{"compound": "BaCu2O4", "space_group": "Cmmm, #65", "method": "DFT (r2SCAN)", "E_f [eV/atom]": -1.40}
{"compound": "PtSnZr", "space_group": "Pnma, #62", "method": "DFT (r2SCAN)", "E_f [eV/atom]": -0.87}
{"compound": "CuLaSe2", "space_group": "P21/c, #14", "method": "DFT (r2SCAN)", "E_f [eV/atom]": -1.54}
{"compound": "F5RbSi", "space_group": "Pnma, #62", "method": "PBE0", "E_f [eV/atom]": -3.28}
{"compound": "NpTe", "space_group": "Fm-3m, #225", "method": "r2SCAN+rVV10", "E_f [eV/atom]": -1.25}
{"compound": "Ag2Te2S5", "space_group": "P2", "system": "no spin", "method": "DFT (PBE)", "E_f [eV/atom]": 0.05}
{"compound": "AsNaZn", "space_group": "P4/nmm, #129", "method": "r2SCANh", "E_f [eV/atom]": -0.56}
{"compound": "Li2O2Pt", "space_group": "Immm, #71", "method": "DFT (r2SCAN)", "E_f [eV/atom]": -1.45}
{"compound": "B7BeGd2", "space_group": "Pmc21, #26", "method": "DFT (PBE)", "E_f [eV/atom]": -0.48}
{"compound": "Ag2Fe3O2F7", "space_group": "Ima2", "method": "r2SCAN+U", "E_f [eV/atom]": -1.98}
{"compound": "Au2MnAl", "space_group": "P4/mmm", "method": "DFT (r2SCAN)", "E_f [eV/atom]": -0.34}
{"compound": "NaS4Tl3", "space_group": "I422, #97", "method": "DFT (r2SCAN)", "E_f [eV/atom]": -0.48}
{"compound": "ClF3Ge", "space_group": "Cmc21, #36", "method": "r2SCAN+D4", "E_f [eV/atom]": -2.18}
{"compound": "AgCuO2", "space_group": "R-3m, #166", "method": "DFT (r2SCAN)", "E_f [eV/atom]": -0.51}
{"compound": "Sc4IrB2As", "space_group": "I4/mcm", "method": "DFT (r2SCAN)", "E_f [eV/atom]": -0.92}
{"compound": "Dy2PoSi", "space_group": "R-3m, #166", "method": "DFT (r2SCAN)", "E_f [eV/atom]": -1.13}